According to PBE+D3(BJ), N substituting for O in Cu2O (space group Pn-3m) (12.5% N) has a computed widest band gap in the vicinity of the Fermi level of 0.540 eV and a computed E_gap (HOMO-LUMO) of 0.000 eV. In experiments on undoped Cu2O (cuprite, Pn-3m), the band gap is 2.06 eV.
At the r2SCAN level, vanadium at the Sn position (site 2 of 2) in SnC (tin carbide) (space group No. 186) (25% V doping, +0.8% biaxial strain in the (0001) plane) shows a computed widest band gap in the vicinity of the Fermi level of 0.485 eV and a computed E_gap (HOMO-LUMO) of 0.000 eV.
According to r2SCAN, Ca at the Y position (Ca_Y) (site 1 of 2) in Y2TaNbO8 (space group No. 5) (1 in every 4 substituted) has a computed widest band gap in the vicinity of the Fermi level of 4.035 eV and a computed E_gap (HOMO-LUMO) of 0.000 eV.
At the HSE06@PBE level, Cd at the Li position (Cd_Li) in LiF2H (space group No. 166) (1 in every 16 substituted) shows a computed widest band gap in the vicinity of the Fermi level of 6.134 eV, a computed E_gap (HOMO-LUMO) of 1.359 eV, a net magnetic moment of the simulation cell (spin only) of 1 μ_B and a largest atomic spin magnetic moment of 0.277 μ_B.
At the HSE03 level, a neutral vacant As site (Va_As) (site 3 of 3) in Al6PAs3Sb2 (space group No. 8) (36 atoms/cell) shows a computed widest band gap in the vicinity of the Fermi level of 0.462 eV and a computed E_gap (HOMO-LUMO) of 0.000 eV.
At the PBE0 level, Ga3AlN4 (space group P3m1) (under +3% of biaxial strain in the (0001) plane) shows a computed widest band gap in the vicinity of the Fermi level of 4.053 eV and a computed E_gap (HOMO-LUMO) of 4.053 eV. Measurements on Al0.25Ga0.75N (alloy, amorphous) find an optical gap of 4.1 eV (film, from transmission cutoff near 300 nm, UV-visible transmission).
According to HSE06@PBE, MgInAlO4 (space group No. 160) has a computed widest band gap in the vicinity of the Fermi level of 4.043 eV and a computed E_gap (HOMO-LUMO) of 4.043 eV.
According to HSE06, rock-salt lead selenide has a computed widest band gap in the vicinity of the Fermi level of 0.864 eV and a computed E_gap (HOMO-LUMO) of 0.864 eV. In the lab, PbSe (Fm-3m) shows a band gap of 0.26 eV (NaCl type, at L).
According to HSE06@PBE, a neutral Mg antisite on the Te site (Mg_Te) (site 1 of 5) in Mg2HgZn2Te5 (space group No. 8) (30 atoms/cell) has a computed widest band gap in the vicinity of the Fermi level of 0.700 eV and a computed E_gap (HOMO-LUMO) of 0.700 eV.
According to HSE06@PBE, Hf substituting for Zr in CdZrO3 (space group R3c) (1 in 6) has a computed widest band gap in the vicinity of the Fermi level of 4.131 eV and a computed E_gap (HOMO-LUMO) of 4.131 eV.
According to revPBE, O substituting for N (next to 3 In and 3 Sc) in InScAlN3 (space group P3m1) (16.7% O) has a computed widest band gap in the vicinity of the Fermi level of 0.284 eV and a computed E_gap (HOMO-LUMO) of 0.000 eV.
According to LDA, Al at the Si position (Al_Si) in 3C-silicon carbide (1 in every 27 substituted) (remark: doubtful: the moment doesn't fit the electron count, so bands are partly filled on this k-mesh) has a computed widest band gap in the vicinity of the Fermi level of 1.224 eV and a computed E_gap (HOMO-LUMO) of 0.000 eV. Experiment gives undoped SiC (3C, F-43m) a band gap of 2.36 eV (approximate).